First-principles data

Crystal, Space group, Theory, Remark, Largest single-site spin moment (m_max) [μB]
LiNiC2O6, R-3, GGA-PBEsol, doubtful: two programs disagree under PBEsol, 0.850